DFT results

InGaZnO4 (R3m) with La on 25% of the Zn sites (3.1×10²¹ cm⁻³), crystal with Ga and Zn in separate layers, periodic array of neutral dopants, at the undoped r2SCAN lattice, no spin-orbit coupling
functional: HSE06 on r2SCAN geometries
remark: not checked against measurements; the valence band edge is ill-defined
change in energy with doping of the lowest level arising from valence band edge splitting: -1.142 eV
spectral weight carried by the lowest component of the split valence band maximum: 10 %
Ev(doped) − Ev(undoped) for the second-lowest sublevel of the split edge: -0.904 eV
spectral weight of the second-lowest sublevel of the split valence band edge: 24 %
shift on doping of the third-lowest level into which the valence band edge splits: -0.801 eV
spectral weight of the third-lowest level into which the valence band edge splits: 7 %

alpha-aluminum(III) oxide [R-3c], N_O defect, under the most favourable growth conditions for the dopant, Δμ_N = -1.03 eV and Δμ_O = -4.03 eV relative to the elemental phases
functional: r2SCAN with HSE06 band edges
remark: an unsure finite-size correction; not checked against measurements
formation energy at the VBM for charge state +5: -3.56 eV
formation energy at the VBM for charge state +4: -2.50 eV